reaction AlH3(N(CH3)3)* → AlH3* + N(CH3)3* on Al-terminated θ-CuAl2(001) precovered with 21.9 Cu per nm², surface cell area 1.46 nm² / r2SCAN+rVV10//rev-vdW-DF2 (remark: the same calculation in rev-vdW-DF2 missed its lab check on clean surfaces' barriers; the surface itself rearranges; the layer rearranges into a lower form than its reference; an adsorbed state may be short-lived; it may split as it lands; the layer has a lower arrangement that the search missed; the barrier may be far too high, as the path may not begin at the reactant's lowest pose; counts from the reactant's rearranged layer; the top may be too high, as its layer is in a higher form than the reactant's; the layer is metastable) / activation barrier relative to the adsorbed reactant: 0.80 eV
breakdown of RuO(CH₂CHCHCH₂) already adsorbed on ruthenium (10-11) into RuO* and CH₂CHCHCH₂* / rev-vdW-DF2 (remark: this method missed its lab check) / activation barrier relative to the adsorbed reactant: 0.86 eV
CH₃CH₂O(ads) → CH₃CHO(ads) + H(ads) on the Cu(111) surface / RPBE//rev-vdW-DF2 / activation barrier relative to the adsorbed reactant: 1.18 eV
elementary step *MoOCl₃ → *MoOCl₂ + *Cl on tetragonal-phase MoSi₂(110) with mixed Mo/Si termination / r2SCAN+rVV10//rev-vdW-DF2 (remark: the same calculation in rev-vdW-DF2 missed its lab check) / activation barrier relative to the adsorbed reactant: 0.30 eV / apparent activation energy relative to the gas-phase reactant: -4.39 eV
reaction iPr-dad* → CH3CH(CH3)NCHCNCH(CH3)CH3* + H* on Si-terminated NiSi2(111), iPr-dad: 1,4-diisopropyl-1,4-diazabutadiene / optB88-vdW//rev-vdW-DF2 (remark: the same calculation in rev-vdW-DF2 missed its lab check) / activation barrier relative to the adsorbed reactant: 1.30 eV / apparent activation energy relative to the gas-phase reactant: -1.53 eV
the reaction TiHNF* → TiNF* + H* on N/Ti-terminated TiN(100) / r2SCAN+rVV10//rev-vdW-DF2 (remark: the same calculation in rev-vdW-DF2 missed its lab check) / activation barrier relative to the adsorbed reactant: 1.75 eV
the reaction CH3C(O)CHC(CH2)O* → CH3CCHC(CH2)O* + O* on Co/Si-terminated CoSi(100) / RPBE//rev-vdW-DF2 / activation barrier relative to the adsorbed reactant: 1.45 eV
breakdown of CHCHC(O)CHCCHC already adsorbed on nickel (111) into CCHCCHCO* and C₂H₂* / rev-vdW-DF2 (remark: this method missed its lab check) / activation barrier relative to the adsorbed reactant: 0.58 eV
CCHCHCCHCHC(ads) → CCHCHCCHCC(ads) + H(ads) on the Rh(211) surface / rev-vdW-DF2 (remark: this method missed its lab check) / activation barrier relative to the adsorbed reactant: 1.23 eV
reaction H2* → 2 H* on Mo(110) precovered with 1.1 PhEt per nm², 1.75 nm² cell, PhEt: ethylbenzene / RPBE//rev-vdW-DF2 (remark: it may split as it lands) / activation barrier relative to the adsorbed reactant: 0.09 eV
reaction Al(CH3CH(CH3)O)(N(CH3)2)* → Al(CH3CH(CH3)O)* + N(CH3)2* on Al-terminated γ-TiAl(110) / optB88-vdW//rev-vdW-DF2 (remark: the same calculation in rev-vdW-DF2 missed its lab check) / activation barrier relative to the adsorbed reactant: 1.08 eV
AlI(ads) → Al(ads) + I(ads) on Al₃Ta(110) (Al termination) / r2SCAN+rVV10//rev-vdW-DF2 (remark: the same calculation in rev-vdW-DF2 missed its lab check; the surface itself rearranges; the saddle has no imaginary mode on a rigid slab) / activation barrier relative to the adsorbed reactant: 0.08 eV
CHOH(a) → HCO(a) + H(a) on IrAl(110)-Al/Ir / optB88-vdW//rev-vdW-DF2 (remark: the same calculation in rev-vdW-DF2 missed its lab check) / activation barrier relative to the adsorbed reactant: 0.38 eV
reaction MoBr* → Mo* + Br* on Mo/N-terminated β-Mo2N(001) / rev-vdW-DF2 (remark: this method missed its lab check) / activation barrier relative to the adsorbed reactant: 0.36 eV
reaction RhCp(CO)2* → Rh(cyclo[CCHCHCHCH])(CO)2* + H* on Al/Rh-terminated RhAl(110) / optB88-vdW//rev-vdW-DF2 (remark: the same calculation in rev-vdW-DF2 missed its lab check) / activation barrier relative to the adsorbed reactant: 0.88 eV / apparent activation energy relative to the gas-phase reactant: -1.70 eV
reaction NiCp(NO)* → Ni(Cp)* + NO* on Ni-terminated δ-Ni2Si(100) (axes b < a < c) / r2SCAN+rVV10//rev-vdW-DF2 (remark: the same calculation in rev-vdW-DF2 missed its lab check) / activation barrier relative to the adsorbed reactant: 0.67 eV / apparent activation energy relative to the gas-phase reactant: -2.60 eV